Task: estimate the r2SCAN meta-GGA result for tetragonal Na3SbS4 (#114).
Answer: Frohlich constant for electrons 3.70, stabilisation energy of the electron polaron 90 meV, polaron mass for electrons 2.1 mₑ, hole Fröhlich parameter α_h 4.36, E_b (hole polaron) 106 meV and effective mass of the hole polaron 4.1 mₑ

Q: What does r2SCAN meta-GGA give for BaB2S3O13 (Pnma)?
A: The Frohlich constant for electrons is 2.90, the stabilisation energy of the electron polaron is 180 meV, the polaron mass for electrons is 1.1 mₑ, the hole Fröhlich parameter α_h is 14.0 and the ⟨ħω_LO⟩ is 60 meV.

Q: What does r2SCAN meta-GGA give for CuHg2BS4 (#82)?
A: The Frohlich constant for electrons is 0.442, the stabilisation energy of the electron polaron is 8.7 meV, the polaron mass for electrons is 0.11 mₑ, the hole Fröhlich parameter α_h is 0.999, the E_b (hole polaron) is 20 meV and the effective mass of the hole polaron is 0.89 mₑ.

Task: estimate the r2SCAN meta-GGA result for clinoenstatite (MgSiO3) (#14).
Answer: Frohlich constant for electrons 1.90, stabilisation energy of the electron polaron 167 meV, polaron mass for electrons 0.63 mₑ, hole Fröhlich parameter α_h 7.93 and ⟨ħω_LO⟩ 86 meV